Computed values

orthorhombic KB<sub>2</sub>H<sub>7</sub> (P2<sub>1</sub>2<sub>1</sub>2<sub>1</sub>); DFT-r2SCAN; calculated energy band gap: 7.2 eV
cubic Na<sub>3</sub>PO<sub>4</sub> (P-43m); DFT-r2SCAN; net magnetization: 0.0 μB per atom
ZrCo4Au (F-43m); DFT-r2SCAN; heat of formation: -0.2 eV/atom
Mn4FeCo7Si4 (Amm2); DFT-r2SCAN; heat of formation: -0.4 eV/atom
orthorhombic LuTaO<sub>4</sub> (Pnc2); DFT-HSE06; net magnetization: 0.0 μB per atom
orthorhombic VCr<sub>2</sub>C<sub>2</sub> (Cmcm); DFT-r2SCAN; heat of formation: -0.2 eV/atom
PbCl2-type BaF<sub>2</sub>; DFT-r2SCAN; net magnetization: 0.0 μB per atom
cubic Cs<sub>2</sub>TlGaCl<sub>6</sub> (Fm-3m); r2SCAN+rVV10; net magnetization: 0.0 μB per atom
monoclinic Li<sub>4</sub>InSbO<sub>6</sub> (C2); DFT-r2SCAN; calculated E<sub>g</sub> (direct): 4.02 eV
tetragonal Li<sub>2</sub>CoSiO<sub>4</sub> (I-42m), gap: HSE06, wavelength: 589, thickness: 500; r2SCAN+U with independent particles and HSE06's gap, at long wavelengths; static refractive index in the independent-particle approximation: 1.70; Δn(ω→0) in the IPA: 0.032
monoclinic Li<sub>7</sub>Rh (P2<sub>1</sub>/m); DFT-r2SCAN; mass per unit volume: 1.90 g/cm³; decomposition energy ΔE<sub>d</sub> (compound minus competing phases): 30 meV/atom; crystal binding energy relative to isolated atoms: 2.08 eV/atom; density of states at the Fermi level: 0.34 per eV per atom
coesite (SiO<sub>2</sub>) (C2/c); DFT-r2SCAN; heat of formation: -3.0 eV/atom [lab value: formation enthalpy = -906 kJ/mol (coesite)]
tetragonal Li<sub>2</sub>CaSiO<sub>4</sub> (I-42m); HSEsol; heat of formation: -2.9 eV/atom
MgHfPt2 (Fm-3m); DFT-r2SCAN; G: 43 GPa; Young's modulus (Y): 119 GPa
monoclinic Mn<sub>2</sub>I<sub>3</sub>F (C2); r2SCAN+U+rVV10; volume: 31 A^3/atom
Fe2GeO4 (Fd-3m); r2SCAN+U; degree of spin polarisation of a current flowing in the best direction: 0.0 %; max. AM spin splitting: 0.00 eV; average altermagnetic spin splitting: 0.000 eV; altermagnetic (AM) stabilisation energy ΔE = min(E<sub>non</sub>-AM) − min(E<sub>AM</sub>): -5.5 meV per magnetic atom
α-NaFeO2-type SrHfN<sub>2</sub>; r2SCAN+rVV10; heat of formation: -1.7 eV/atom
ZrOsIr4 (P4/mmm); DFT-r2SCAN; volume: 15 A^3/atom
hexagonal NiBe<sub>3</sub> (P6<sub>3</sub>/mmc), spin-restricted; DFT-r2SCAN; volume: 8 A^3/atom
triclinic As<sub>4</sub>TeSe<sub>5</sub> (P-1); r2SCAN+rVV10; heat of formation: -0.1 eV/atom
CdSnP<sub>2</sub> chalcopyrite; DFT-r2SCAN; heat of formation: -0.2 eV/atom [lab value: formation enthalpy = -89.8 kJ/mol]
monoclinic RbCrCl<sub>3</sub> (C2/c); DFT-PBE; heat of formation: -1.4 eV/atom
monoclinic Zr<sub>2</sub>Br<sub>3</sub>Cl (Pm); r2SCAN+rVV10; decomposition energy ΔE<sub>d</sub> (compound minus competing phases): 24 meV/atom
orthorhombic HfZrB<sub>8</sub> (Amm2); DFT-r2SCAN; mass per unit volume: 6.75 g/cm³; crystal binding energy relative to isolated atoms: 6.66 eV/atom; density of states at the Fermi level: 0.039 per eV per atom